SrTiTeO6 (P312) by HSE06 => ε∞ 3.53, index of refraction 1.88, birefringence magnitude 0.269, electronic zero-frequency reflectivity R(0) 0.093, electronic polarizability αe 13.7 Å³ per formula unit